Calculated properties

| compound | symmetry | system | functional | remark | result |
|---|---|---|---|---|---|
| HfMo2O8 | R-3 | - | DFT-r2SCAN | - | bulk modulus K 13 GPa |
| cation-ordered rocksalt lithium orthoniobate | - | - | DFT-r2SCAN | - | magnetic moment 0.00 μB/atom |
| NaHfTi2N4 | P3m1 | - | DFT-r2SCAN | - | formation enthalpy -1.59 eV atom⁻¹ |
| Al6Ba4O14 | R3m, No. 160 | - | DFT-r2SCAN | - | self-trapping energy of the hole polaron 1.48 eV; hole polaron level above the VBM 2.93 eV; O-centered hole polaron level depth 2.93 eV |
| Ba4Sb2Te | Cc | - | r2SCAN+rVV10 | - | modulus of rigidity (G) 19 GPa; E 48 GPa |
| NaLuSc2In2Se6 | Cmcm | - | r2SCAN+rVV10 | - | magnetic moment 0.00 μB/atom |
| BeNTi2 | Cmcm, No. 63 | - | DFT-PBEsol | - | density 4.37 g/cm3; energy relative to competing phases 58 meV atom⁻¹; DOS at the Fermi level 0.57 per eV per atom |
| YScZr4V6N6 | Pmm2 | - | DFT-r2SCAN | - | bulk modulus K 198 GPa |
| Ag5Al5BeMgTe12 | C2, No. 5 | (12-2)-oriented surface | DFT-r2SCAN | - | surface formation energy 0.35 J m-2 |
| MgSe12Si4Sn5 | P312, No. 149 | - | r2SCAN+rVV10 | - | calculated bandgap energy 0.28 eV |
| Na3AlTe3 | Cmc21 | - | r2SCAN+rVV10 | - | density 3.51 g/cm3; cohesive energy of the solid 3.02 eV atom⁻¹ |
| Mg4O16S3Se | P-4m2, No. 115 | - | DFT-r2SCAN | - | volume 10.5 Å³/atom |
| Cd8Mg27SnTe36 | P-4m2, No. 115 | (111)-oriented surface | DFT-r2SCAN | - | surface formation energy 0.45 J m-2 |
| KPb2BiSe4 | R-3m | - | DFT-r2SCAN | - | modulus of rigidity (G) 21 GPa; E 54 GPa |
| MgO6Y2Zr | P21/c, No. 14 | - | r2SCANh | - | formation enthalpy -3.65 eV atom⁻¹ |
| BeTe | P63mc | interstitial H | r2SCAN+rVV10, against HSE06's band edges | - | energy separation between the deepest defect level and the nearest band edge 0.73 eV; donor CTL below the CB minimum 2.14 eV; acceptor energy level EA measured from the top of the valence band 0.73 eV; formation energy of interstitial H⁺ with the Fermi level at the valence band maximum 1.66 eV |
| O6TaTi2 | C2/m, No. 12 | (100)-oriented surface | r2SCAN+U | - | surface formation energy 1.26 J m-2 |
| As3Ti3V2 | P63/mcm, No. 193 | - | r2SCAN+rVV10 | the magnetic order is undecided | max. atomic moment 0.20 μ_B; magnetization 0.04 T; Fermi-level spin polarization magnitude 3 % |
| CsPb5ScO12 | C2/m | - | r2SCAN+rVV10 | - | modulus of rigidity (G) 28 GPa; E 75 GPa |
| sodium arsenide (Na3As) | P63cm, No. 185 | (21-30)-oriented surface | r2SCAN+rVV10 | - | surface formation energy 0.48 J m-2 |
| AsInO6Si | P312, No. 149 | - | an optimally tuned hybrid (PBE-based, with a spin-orbit correction) | - | calculated energy difference ΔEg between the smallest direct and fundamental band gaps using the optimally tuned (OT) hybrid 0.20 eV |
| WC-type ruthenium monoboride | - | (11-21)-oriented surface | DFT-r2SCAN | - | WF 4.48 eV |
| Ac3Cr4La8N20Th | P4, No. 75 | - | DFT-r2SCAN | - | surface energy of the most stable facet and termination 1.12 J m-2 |
| AsNThZn | Pmmn, No. 59 | - | DFT-r2SCAN | - | volume 21.5 Å³/atom |
| ordered Ge0.125Si0.875 | R-3m, No. 166 | - | DFT-r2SCAN | - | formation enthalpy 0.01 eV atom⁻¹ |
| CaMg2Mn2(CN2)5 | C2/m | (51-1) surface, against: CdTe | HSE06, as a correction to r2SCAN+rVV10 | - | HSE06 ionization potential 5.15 eV; depth of the HSE06 conduction band minimum below the vacuum level 1.29 eV |
| AlPtRuSbTa2 | R3m, No. 160 | - | DFT-HSE06 | - | calculated bandgap energy 1.24 eV |
| FeNiP | P4/nmm, No. 129 | (201)-oriented surface | DFT-r2SCAN | - | surface formation energy 1.55 J m-2 |
| Ba7MnMo7NaO32 | P-4, No. 81 | - | r2SCAN+rVV10 | - | bulk modulus K 62 GPa |
| AlBaKTe4Zn | I222, No. 23 | - | DFT-HSE06 | - | calculated bandgap energy 2.30 eV |
| MgCd2BeTe4 | I-4 | - | r2SCAN+rVV10 | - | modulus of rigidity (G) 18 GPa; E 47 GPa |
| Ru2TaZr | Fm-3m, No. 225 | - | r2SCAN+rVV10 | - | volume 16.3 Å³/atom |